4H-SiC(0001), with one OH on each top Si atom, band of the Si-O stretch of OH bonded to Si (the higher in wavenumber of 2 such; one mode per cell) at the reacting site after the step O-H* + Hf(NMe2)4 → O-Hf(NMe2)3* + HNMe2, 1.0 nm² cell
functional: rev-vdW-DF2
remark: an idealized termination; the product may have lower forms
harmonic wavenumber: 883 cm-1

bare rutile GeO2(110) slab, etch step *Ge + *OH + HBr(g) → *Ge-Br + H2O(g) (HBr turning OH into H2O; once the site has reacted with 1 HBr), 1.07 nm² cell
functional: rev-vdW-DF2//r2SCAN+rVV10
remark: not checked against measurements; sensitive to the slab's thickness
activation barrier (from the adsorbed state): 0.06 eV
transition-state energy (relative to the separated reactants): -0.48 eV
reverse barrier (from the adsorbed products): 0.17 eV

La-doped polar orthorhombic HfO2 (Pca2₁) with La on 6.25% of cation sites and charge-compensating vacancies on 1.56% of O sites, (001) film at 0% biaxial strain, one quasi-random Hf30La2O63 cell
functional: r2SCAN+rVV10
volume per cation site: 33.78 Å³
mean polar displacement of the anions from their fluorite sites: 0.277 Å
mean in-plane stress (positive if tensile): 0.0 GPa

reaction Co(CH3N(CH2)CH2CH2N(CH3)CH3)* → Co* + CH3N(CH2)CH2CH2N(CH3)CH3* on Al/Co-terminated CoAl(110) precovered with 2.2 I per nm², 0.91 nm² cell
functional: rev-vdW-DF2
remark: this method missed its lab check on clean surfaces' barriers; the barrier may be too high, as the path starts above the reactants' lowest state; only an estimate, as no saddle converged; the clean surface's value is doubtful
energy of the transition state less that on the clean surface, both relative to the gas: 0.07 eV

hydroxylated monoclinic HfO2(-111), with 2.3 terminal OH, 2.3 bridging OH and 2.3 H2O per nm², surface O atom (bonded to H and Hf, and to Ti of the adsorbate; donating an H bond to O; 0.1 Å below the adsorbate-free surface's top heavy atom) beside the adsorbed product of the step O-H* + Ti(OiPr)4 → O-Ti(OiPr)3* + iPrOH, coverage 0.76 per nm²
functional: r2SCAN on r2SCAN+rVV10 geometries
remark: the product may have lower forms
Bader charge of O (ground state): -1.31 e
Bader charge of O (with the core hole, counting its charge): -0.83 e

hafnium silicate (HfSiO4) (space group I41/amd), Ce incorporated on the Hf sublattice (CeHf)
functional: HSE06
remark: a further charge may be stable; not checked against measurements
highest stable charge: 0.00 e
lowest stable charge: -1 e

Si0.5Ge0.5(100)-(2×1), with one H on each dimer atom, etch step (*Ge)2(*SiH)Ge• + HCl(g) → (*Ge)2(*SiH)GeCl + H(g) (the dangling bond taking Cl from HCl), 1.22 nm² cell
functional: transition-state theory on r2SCAN+rVV10
remark: this method missed its lab check on barriers; one random arrangement of the alloy; semilocal DFT tends to lower or remove radicals' barriers
log10 of the rate of crossing the barrier in s⁻¹ (from the gas at 1 Torr, per free site, 25 °C): -7.6
log10 of the rate of crossing the barrier in s⁻¹ (from the gas at 1 Torr, per free site, 250 °C): -2.4
log10 of the rate of crossing the barrier in s⁻¹ (from the gas at 1 Torr, per free site, 600 °C): 0.5
log10 of the rate constant of crossing the barrier in s⁻¹ (from the adsorbed state, 25 °C): -1.9
log10 of the rate constant of crossing the barrier in s⁻¹ (from the adsorbed state, 250 °C): 4.7

a-SiO2 surface at a coverage of 4.1 OH/nm², band of the O-H stretch of hydrogen-bonded OH bonded to Si (the highest in wavenumber of 3 such; one mode per cell) at the reacting site after the step O-H* + SiMe3(OEt) → O-SiMe2(OEt)* + CH4, 1.5 nm² cell
functional: r2SCAN+rVV10
remark: not checked against measurements; one small patch, and a learned potential made the glass; the product may have lower forms
infrared intensity (per cell, field normal to the surface): 12 km/mol

diffusion of the pair of substitutional O and a vacancy on N sites along the Σ13 (31-40) twin boundary in WC-type TaN
functional: r2SCAN
remark: not checked against measurements
segregation energy from the same defect in bulk TaN (negative if bound): -3.86 eV

reaction Ni(EtCp)2* + H* → Ni(EtCp)* + EtCpH* on Ni/Si-terminated NiSi(010) (axes b < a < c), EtCpH: 1-ethylcyclopentadiene
functional: harmonic transition-state theory on rev-vdW-DF2
remark: this method missed its lab check on barriers; the path may rise further; only an estimate, as no saddle converged
log10 of the forward rate constant in s⁻¹ (200 °C, per site at unit coverages): -0.9
log10 of the forward rate constant in s⁻¹ (300 °C, per site at unit coverages): 1.7
log10 of the forward rate constant in s⁻¹ (400 °C, per site at unit coverages): 3.5
log10 of the backward rate constant in s⁻¹ (300 °C, per site at unit coverages): -18.9

bare β-Ga2O3(010), ordered monolayer of the carboxylic acid C13H26O2 (R-COOH → RCOO* + H*, R = dodecyl, H* on a surface anion), 1.46 molecules per nm², 1 per cell
functional: rev-vdW-DF2
remark: this kind of calculation missed its lab check; such tilts were far too large
tilt of the tails from the surface normal: 90 degrees

elementary step cyclo[CCH(O)CH2CH2CHCHCH2CH2]* → cyclo[CCH(O)CH2CH2CCHCH2CH2]* + H* on the Rh(100) surface
functional: harmonic transition-state theory on rev-vdW-DF2
remark: this method missed its lab check on barriers
log10 of the forward rate constant in s⁻¹ (200 °C): 11.6
log10 of the forward rate constant in s⁻¹ (300 °C): 11.9
log10 of the forward rate constant in s⁻¹ (400 °C): 12.1
log10 of the backward rate constant in s⁻¹ (300 °C, per site at unit coverages): 7.8

platinum cobalt oxide (PtCoO2) (space group R-3m), delafossite structure, in shear on (0001) along [0-110], other stresses relaxed
functional: r2SCAN
remark: run without spin, though a magnetic state lies lower at the highest stress
true shear stress (at 21% shear strain): 20.4 GPa
true shear stress (at 24.5% shear strain): 24.5 GPa
true shear stress (at 28% shear strain): 28.7 GPa
true shear stress (at 31.5% shear strain): 32.6 GPa
true shear stress (at 35% shear strain): 35.5 GPa
true shear stress (at 38.5% shear strain): 34.6 GPa

amorphous In-Ga-Zn oxide (In:Ga:Zn = 2:1:2), Zn atom (bonded to 4 O at 1.99 to 2.09 Å), defect-free, quenched sample 5
functional: HSE06 on r2SCAN geometries
remark: such values missed their lab check; a learned potential made the glass
quadrupole coupling C_Q of ⁶⁷Zn: -11.1 MHz

clean (100) surface of germanium with p(2×2) ordering of buckled dimers, N atom (bonded to 2 C and Si) of intact adsorbed SiH(NMe2)3, coverage 0.78 per nm²
functional: r2SCAN ΔSCF on r2SCAN+rVV10 geometries
remark: its lab check passed, but had no case like this
core-level N 1s binding energy (from the vacuum level of the adsorbate-free surface, calibrated to one measured line): 404.84 eV

reaction SiH2I2* → SiHI2* + H* on Si-terminated MnP-type RhSi(011) (axes b < a < c) precovered with 4.4 CH2CHCH2 per nm², 1.58 nm² cell
functional: RPBE//rev-vdW-DF2
remark: the layer rearranges into a higher form than its reference, and a lower one may exist; the barrier may be too low, as DFT didn't follow the whole path
reverse activation barrier from the separately adsorbed products: 1.82 eV

hydroxylated α-Al2O3(0001) slab carrying 15.3 bridging OH groups per square nanometer of surface, C atom (bonded to 3 H and Al; C-Al 1.98 Å; one of 2 alike) of intact adsorbed Al2Me6, coverage 0.73 per nm²
functional: r2SCAN+rVV10
remark: partly dissociated, with a bond stretched by over 18%
bond length C-H: 1.10 Å
height above the adsorbate-free surface's top heavy atom: 2.8 Å

SiO2 on Si3N4, O atom (bonded to 2 Si at 1.64 to 1.65 Å with an angle of 115°; 4.7 Å from the defect's centre; 1.4 Å into the amorphous SiO2 from the interface) at an O vacancy (charge 0; 5.2 Å into the amorphous SiO2 from the interface) in a stack
functional: PBEsol ΔSCF on HSE06 geometries
remark: atoms' shifts narrowly missed their lab check; one small model of the interface
core-level O 1s binding-energy shift (relative to the same atom without the defect): 0.02 eV
initial-state part of the O 1s shift (relative to the same atom without the defect): 0.02 eV
final-state (screening) part of the O 1s shift (relative to the same atom without the defect): 0.00 eV

elementary step SiH2Cl2* → SiH2Cl* + Cl* on the Si termination of TaSi2(10-12) at 7.9 nm⁻² Br precoverage, 1.53 nm² cell
functional: harmonic transition-state theory on optB88-vdW//rev-vdW-DF2
remark: the same calculation in rev-vdW-DF2 missed its lab check on clean surfaces' barriers; the surface itself rearranges; the layer rearranges into a lower form than its reference; the layer rearranges into a higher form than its reference, and a lower one may exist; an adsorbed state may be short-lived; the layer has a lower arrangement that the search missed; may include a further rebuilding of the surface; only an estimate, as no saddle converged
log10 of the backward rate constant in s⁻¹ (300 °C, per site at unit coverages): -3.0

Al2O3 on the As-terminated In0.5Ga0.5As(001) surface, Al atom (bonded to 5 O at 1.78 to 1.98 Å; bonded to the added O; 1.6 Å into the amorphous Al2O3 from the interface) at an As dangling bond (backed by one Al, one Ga and one In) with added OH (charge 0; 0.6 Å into the In0.5Ga0.5As from the interface) in a stack
functional: HSE06
remark: one small model of the interface; the alloy is an ordered stand-in
intrinsic-atomic-orbital (IAO) charge of Al (ground state): 1.29 e

the reaction Al(C2H5)I* → AlI* + C2H5* on Al/Cu-terminated θ-CuAl2(101)
functional: harmonic transition-state theory on r2SCAN+rVV10//rev-vdW-DF2
remark: the same calculation in rev-vdW-DF2 missed its lab check on barriers
log10 of the forward rate constant in s⁻¹ (200 °C): 3.9
log10 of the forward rate constant in s⁻¹ (300 °C): 5.3
log10 of the forward rate constant in s⁻¹ (400 °C): 6.3
log10 of the backward rate constant in s⁻¹ (300 °C, per site at unit coverages): 5.7

gaseous AlCpCl2, name: dichloro(cyclopentadienyl)aluminium
functional: G0W0@ωB97X-D3(BJ)//ωB97X-D3(BJ)
remark: not checked against measurements
binding energy of occupied level 14 (counted from the highest, with levels of like energy grouped): 23.6 eV
binding energy of occupied level 15 (counted from the highest, with levels of like energy grouped): 24.1 eV
binding energy of occupied level 16 (counted from the highest, with levels of like energy grouped): 24.5 eV
binding energy of occupied level 17 (counted from the highest, with levels of like energy grouped): 28.4 eV

wurtzite zinc oxide (space group P63mc), Cu–Ga defect pair (CuZn–GaZn), charge +1, spin 1/2, about C1 symmetry, nucleus: Ga with 4 O at 1.84 to 1.87 Å, part of the defect, 3.37 Å from the atom with the most spin
functional: HSE06
remark: rough, as it's sensitive to the k-mesh; the isotropic part lacks core polarization
isotropic ⁶⁹Ga hyperfine coupling a: -0.91 MHz
axial ⁶⁹Ga hyperfine coupling b (A∥ = a + 2b): 0.44 MHz

In-Ga-Zn oxide (amorphous, 1:1:2 metal atomic ratio), In atom (bonded to 5 O; to 6 O without the defect; 2.31 Å from the defect) at an O vacancy (charge +2; the missing O was bonded to 2 In and 2 Zn; nearest metals Zn at 2.3 Å, In at 2.3 Å, In at 2.4 Å, Zn at 2.9 Å and Zn at 3.2 Å)
functional: r2SCAN
remark: such values missed their lab check, which had only other elements; a learned potential made the glass; includes a lasting rearrangement of the glass
quadrupole coupling C_Q of ¹¹⁵In: -297 MHz
field-gradient asymmetry η: 0.41